Simulation summary

[r2SCAN+rVV10] Ge(110), with one H on each top Ge atom, etch step (*Ge)(*GeH)2Ge(CH3) + HF(g) → (*Ge)(*GeH)GeF(CH3) + *GeH2 (HF breaking the Ge-Ge chain bond), 1.36 nm² cell: Ge-F distance at the transition state (a bond that the reaction forms) = 2.66 Å, Ge-H distance at the transition state (a bond that the reaction forms) = 1.67 Å, fluorine–hydrogen separation in the transition state for the bond that breaks = 1.62 Å, scissile Ge–Ge bond length in the transition-state geometry = 2.95 Å, ν_imag(TS) (lower bound) = 397 cm-1
[r2SCAN+rVV10] Si(100)-(2×1), with one F on each dimer atom, etch step (*Si)2(*SiF)GeF → the surface without it + GeF2(g) (GeF2 leaving, with its neighbour's F; Ge in place of the reacting Si atom), 1.18 nm² cell (remark: the saddle covers only part of the step): Ge-F separation at the saddle point (bond formed in the reaction) = 3.64 Å, silicon-fluorine distance in the transition-state geometry, for the bond that breaks = 1.58 Å, Ge–Si separation at the saddle point (shortest of 3 bonds broken in the reaction) = 2.51 Å, length of the longest of 3 scissile Ge-Si bonds in the transition-state geometry = 3.74 Å, lower bound on ν‡, the imaginary frequency at the saddle point = 92 cm-1